{"compound": "orthorhombic Ba₂GeSe", "space_group": "Cmcm", "method": "r2SCAN+rVV10", "density [g/cm³]": 5.06, "energy above competing phases [meV/atom]": 40, "cohesive energy [eV/atom]": 4.33, "states at Fermi level [per eV per atom]": 0.21}